Compound & System & Theory & Remark & Result \\
\hline
hydroxylated (101) face of α-cristobalite SiO$_2$ with 4.9 OH nm⁻² present as single silanols & band of the Hf-O stretch of O bonded to Hf and Sn (one mode per cell) at the reacting site after the step Sn-O-H* + HfCl4 → Sn-O-HfCl3* + HCl (earlier: SnCl4 binds at O-H and loses Cl as HCl, then H2O replaces the grafted group's Cl with OH, releasing HCl (three times)), cell covering 1.6 square nanometres & r2SCAN+rVV10 & such values missed their lab check in r2SCAN+rVV10; the product may have lower forms; less sure, as it couples to atoms that were held & harmonic wavenumber 608 cm⁻¹ \\
Si(100)-(2×1), with one H on each dimer atom & band of the rock of CH3 bonded to C (mixed with the C-C stretch of CH3 bonded to C; the 3rd highest in wavenumber of 5 such; 5 modes per cell) at the reacting site after the step Si-H* + Mo(NtBu)2(NMe2)2 → Si-Mo(NtBu)2(NMe2)* + HNMe2, 1.2 nm² cell & rev-vdW-DF2 & the product may have lower forms & intensity-weighted ⟨ν̃_harm⟩ 907 cm⁻¹ \\
otherwise H-saturated Ge(110) surface & band of the bend of GeH bonded to three Ge (4 modes per cell) at the reacting site after the step B2H6(g) → BH3* + BH3(g) (at two bonded surface atoms (bare Ge and bare Ge)), cell covering 1.4 square nanometres & rev-vdW-DF2 & the product may have lower forms & intensity-weighted ⟨ν̃_harm⟩ 548 cm⁻¹ \\
bare (10$\bar{1}$0) facet of GaN & band of the Ga-N stretch of N bonded to three Ga and Hf (mixed with the antisymmetric Hf-N stretch of N bonded to three Ga and Hf; symmetric Ga-N stretch of N bonded to three Ga and Hf; the lower in wavenumber of 2 such; one mode per cell) at the reacting site after the step HfCl4 → HfCl3* + Cl*, cell covering 1.0 square nanometres & r2SCAN+rVV10 & the product may have lower forms & harmonic wavenumber 457 cm⁻¹ \\
AlN(10-10), with one NH2 on each top Al and one H on each top N & band of the Al-N stretch of NH2 bonded to Al and Mo (mixed with the wag of NH2 bonded to Al; 2 modes per cell) at the reacting site after the step N-H* + MoO2Cl2 → N-MoO2Cl* + HCl, 0.9 nm² cell & PBEsol & the product may have lower forms; less sure, as it couples to atoms that were held & intensity-weighted ⟨ν̃_harm⟩ 626 cm⁻¹ \\
4H-carborundum & Mg–P defect pair (MgSi–PC), 4H polytype, charge 0, Cs but nearly C3v symmetry, local vibrational mode: the 4th highest of 4, mostly of atoms other than the defect's Mg, in a phonon gap & r²SCAN & its lab check passed, but had no case like this & harmonic wavenumber 695 cm⁻¹; harmonic frequency with ²⁶Mg replacing ²⁴Mg at the defect's Mg site 694 cm⁻¹ \\
α-aluminum(III) oxide & Mg–N defect pair (MgAl–NO), charge +1, C1 symmetry, local vibrational mode: the only one, mainly a stretch of O-N & PBEsol at r2SCAN's lattice & its lab check passed, but had no case like this; may lie within the host's longitudinal optical band & harmonic wavenumber 894 cm⁻¹ \\
Ir(111)-(2×2)-O (fcc hollow, 1/4 ML) & band of the C-C stretch of CH2 bonded to C and Ir (one mode per cell) at the reacting site after the step Ru(EtCp)2 → C14H17Ru* + H* (Ru(EtCp)2 dissociates at a C-H bond of an ethyl's CH3), cell covering 1.0 square nanometres & rev-vdW-DF2 & such values missed their lab check in r2SCAN+rVV10; the product may have lower forms & harmonic wavenumber 984 cm⁻¹ \\
a-HfO$_2$ (6.7 OH/nm²) & band of the antisymmetric C-H stretch of CH3 bonded to Si (6 modes per cell) at the reacting site after the step O-H* + SiMe3(NMe2) → O-SiMe3* + HNMe2, cell covering 1.2 square nanometres & PBEsol & such values missed their lab check in r2SCAN+rVV10; one small patch, and a learned potential made the glass; the product may have lower forms & intensity-weighted ⟨ν̃_harm⟩ 3024 cm⁻¹ \\
(0001)-oriented β-Si$_3$N$_4$ with 6.0 NH$_2$ and 6.0 NH surface species per nm² & band of the symmetric N-H stretch of NH2 bonded to Hf (2 modes per cell) at the reacting site after the step N-Hf(NH2)(NMe2)2* + NH3 → N-Hf(NH2)2(NMe2)* + HNMe2 (earlier: Hf(NMe2)4 binds at N-H and loses NMe2 as HNMe2, then NH3 replaces the grafted group's NMe2 with NH2, releasing HNMe2), cell covering 1.5 square nanometres & rev-vdW-DF2 & such values missed their lab check in r2SCAN+rVV10; the product may have lower forms & intensity-weighted ⟨ν̃_harm⟩ 3403 cm⁻¹ \\
pristine Ru(0001) & band of the skeletal bend at CH bonded to two C and two Ru (mixed with the skeletal bend at CH bonded to two C and Ru; Ru-C stretch of CH bonded to two C and Ru; one mode per cell) at the reacting site before the step C5H5* → C5H4* + H* (earlier: Cp is adsorbed alone), cell covering 1.0 square nanometres & r2SCAN+rVV10 & such values missed their lab check in r2SCAN+rVV10 & harmonic wavenumber 601 cm⁻¹; harmonic frequency ω of the deuterated analog (D for H) 508 cm⁻¹ \\
a-InGaZnO$_4$ (6.9 OH/nm²) & band of the Hf-O stretch of O bonded to Hf and two Zn (mixed with the symmetric Zn-O stretch of O bonded to Hf and two Zn; one mode per cell) at the reacting site after the step O-H* + O-HfCl3* → (O)2HfCl2* + HCl (earlier: HfCl4 binds at O-H and loses Cl as HCl), cell covering 1.2 square nanometres & rev-vdW-DF2 & such values missed their lab check in r2SCAN+rVV10; one small patch, and a learned potential made the glass; the product may have lower forms & harmonic wavenumber 686 cm⁻¹ \\
pristine Mo(110) & band of the twist of CH2 bonded to C and Ru (mixed with the rock of CH2 bonded to C and Ru; the lower in wavenumber of 2 such; one mode per cell) at the reacting site after the step Ru(dmbd)(CO)3 → Ru(dmbd)(CO)2* + CO* (dmbd = 2,3-dimethylbutadiene), cell covering 1.1 square nanometres & PBEsol & such values missed their lab check in r2SCAN+rVV10; the product may have lower forms & harmonic wavenumber 728 cm⁻¹ \\
indium monophosphide & N–Si defect pair (NP–SiIn), charge +1, C3v symmetry, local vibrational mode: the 3rd highest of 6 & RPBE at r2SCAN's lattice & may lie within the host's longitudinal optical band & harmonic frequency calculated in the 64-atom host supercell with one k-point 354 cm⁻¹ \\